First-principles data

L12 Cu3Pd(311) (Pm-3m), d_slab = 5.5 Å by DFT (PBEsol) (remark: doubtful) → D(E) averaged from about 0.2 eV below to about 0.2 eV above E_F 0.336 states/eV per atom
ZnSc6Te2(10-10) (P-62m), d_slab = 20.0 Å by HISS → D(E) averaged from about 0.2 eV below to about 0.2 eV above E_F 0.645 states/eV per atom
In5CP4 (I4/m) by DFT (PBEsol) → density 6.231 g/cm^3, avg. NN distance r_NN 2.523 Å, lattice constant a 8.420 Å, unit-cell edge length c 5.338 Å, mean P–neighbor distance (6 nearest neighbors) 2.724 Å
Pt5Mn (C2/m) by DFT (PBEsol) (remark: not the ground state) → ΔE_f -0.2 eV atom⁻¹
Nb2CN (P3m1) by PBEsol+DMFT → largest lasting magnetic moment of any d shell in the paramagnetic regime 0.087 μB, largest instantaneous d-shell magnetic moment 1.655 μB
MgK2Cl2I2 (I4/mmm), S_Cl, on 1 of 10 sublattice sites by DFT-LDA → total magnetization of the cell 1 μB, maximum site-projected spin moment 0.608 μB
Al2In3N3As2 (Cm), neutral V_In (site 1 of 3), supercell of 30 atoms by r2SCAN+SOC → D(E) averaged from about 0.4 eV below to about 0.4 eV above E_F 0.226 states/eV per atom
Sn3S2Se4, neutral Se_Sn (next to 4 S and 2 Se) in a sheet, vs. pure elements, 27 atoms/cell by DFT (PBEsol) → energy of formation 1.9 eV